Computed values

Crystal & Case & Theory & Remark & Result \\
\hline
pristine Mo(110) & ordered monolayer of the thiol C6H5F9S (R-SH → RS* + ½ H2, R = 1H,1H,2H,2H-perfluorohexyl), coverage 2.86 molecules nm⁻², 1 per surface cell & optB88-vdW on rev-vdW-DF2 geometries & not checked against measurements & monolayer formation energy per molecule from the uncoated substrate and the vapor (negative values favorable) -3.11 eV \\
hydroxylated α-quartz SiO$_{2}$(0001) (9.7 geminal silanols/nm²) & ordered monolayer of the aminosilane C10H17NSi (O-H* + R-SiMe2(NMe2) → O-SiMe2R* + HNMe2, R = phenyl), coverage 2.44 molecules nm⁻², 2 per surface cell & BEEF-vdW on rev-vdW-DF2 geometries & not checked against measurements & monolayer formation energy per molecule from the uncoated substrate and the vapor (negative values favorable) -0.67 eV \\
pristine Cu(100) & ordered monolayer of the sulfonic acid C12H26O3S (R-SO3H → RSO3* + ½ H2, R = dodecyl), coverage 5.26 molecules nm⁻², 2 per surface cell & rev-vdW-DF2 & not checked against measurements & monolayer formation energy per molecule from the uncoated substrate and the vapor (negative values favorable) -2.04 eV; grafting energy per unit area from the vapour onto the ungrafted surface (negative = favourable) -10.7 eV/nm²; work function Φ of the uncoated substrate 4.81 eV \\
clean monoclinic HfO$_{2}$($\bar{1}$11) & ordered monolayer of the phosphonic acid C6H6F9O3P (R-PO(OH)2 → RPO3H* + H*, R = 1H,1H,2H,2H-perfluorohexyl, H* on a surface anion), coverage 2.29 molecules nm⁻², 1 per surface cell & BEEF-vdW on rev-vdW-DF2 geometries & not checked against measurements; protons moved, so the layer isn't quite the equation's product & monolayer formation energy per molecule from the uncoated substrate and the vapor (negative values favorable) -3.49 eV \\
bare α-Al$_{2}$O$_{3}$(0001) slab & ordered monolayer of the carboxylic acid C9H18O2 (R-COOH → RCOO* + H*, R = octyl, H* on a surface anion), coverage 2.56 molecules nm⁻², 1 per surface cell & rev-vdW-DF2 & not checked against measurements & monolayer formation energy per molecule from the uncoated substrate and the vapor (negative values favorable) -2.75 eV; grafting energy per unit area from the vapour onto the ungrafted surface (negative = favourable) -7.0 eV/nm² \\
anatase-type TiO$_{2}$ with a clean exposed (101) plane & ordered monolayer of the amine C12H27N (R-NH2 → RNH2*, R = dodecyl), coverage 3.45 molecules nm⁻², 2 per surface cell & BEEF-vdW on rev-vdW-DF2 geometries & not checked against measurements & monolayer formation energy per molecule from the uncoated substrate and the vapor (negative values favorable) -1.73 eV \\
bare Ru(0001) & ordered monolayer of the phosphonic acid C12H11O3P (R-PO(OH)2 → RPO3H* + ½ H2, R = biphenyl-4-yl), 3.97 molecules per nm², 2 per cell & optB88-vdW on rev-vdW-DF2 geometries & not checked against measurements & monolayer formation energy per molecule from the uncoated substrate and the vapor (negative values favorable) -2.98 eV \\
pristine W(110) & ordered monolayer of the amine C4H11N (R-NH2 → RNH2*, R = butyl), coverage 4.72 molecules nm⁻², 1 per surface cell & optB88-vdW on rev-vdW-DF2 geometries & not checked against measurements & monolayer formation energy per molecule from the uncoated substrate and the vapor (negative values favorable) -1.47 eV \\
bare (100) surface of TiN & ordered monolayer of the amine C12H27N (R-NH2 → RNH2*, R = dodecyl), coverage 3.74 molecules nm⁻², 1 per surface cell & optB88-vdW on rev-vdW-DF2 geometries & not checked against measurements & monolayer formation energy per molecule from the uncoated substrate and the vapor (negative values favorable) -2.20 eV \\
bare monoclinic WO3(001) & ordered monolayer of the phosphonic acid C11H25O3P (R-PO(OH)2 → RPO3H* + H*, R = undecyl, H* on a surface anion), 1.84 molecules per nm², 1 per cell & optB88-vdW on rev-vdW-DF2 geometries & not checked against measurements; protons moved, so the layer isn't quite the equation's product & monolayer formation energy per molecule from the uncoated substrate and the vapor (negative values favorable) -3.20 eV \\
bare Ta(110) & ordered monolayer of the thiol C12H26S (R-SH → RS* + ½ H2, R = dodecyl), 3.72 molecules per nm², 2 per cell & rev-vdW-DF2 & not checked against measurements & monolayer formation energy per molecule from the uncoated substrate and the vapor (negative values favorable) -3.73 eV; grafting energy per unit area from the vapour onto the ungrafted surface (negative = favourable) -13.9 eV/nm²; work function Φ of the uncoated substrate 5.06 eV \\
Si(111) with a full monolayer of atomic H in atop positions & ordered monolayer of the alkyne C14H26 (Si-H* + R-C≡CH → Si-CH=CHR*, R = dodecyl), coverage 3.91 molecules nm⁻², 2 per surface cell & optB88-vdW on rev-vdW-DF2 geometries & not checked against measurements & monolayer formation energy per molecule from the uncoated substrate and the vapor (negative values favorable) -3.39 eV \\
pristine Co(0001) & ordered monolayer of the carboxylic acid C13H26O2 (R-COOH → RCOO* + ½ H2, R = dodecyl), coverage 5.44 molecules nm⁻², 2 per surface cell & r2SCAN+rVV10 on rev-vdW-DF2 geometries & not checked against measurements & monolayer formation energy per molecule from the uncoated substrate and the vapor (negative values favorable) -2.05 eV; work function Φ of the uncoated substrate 5.12 eV \\